Calculated properties

crystal; symmetry; method; m_h* (harmonic average over directions) [m_0]; arithmetic mean of the Voigt and Reuss shear moduli [GPa]; Hill-averaged Young's modulus [GPa]; elastic stiffness coefficient c11 [GPa]; elastic stiffness coefficient c12 [GPa]
hexagonal SrHOI; P6_3mc; PBEsol; 0.797; 13.51; 35.76; 60.71; 27.32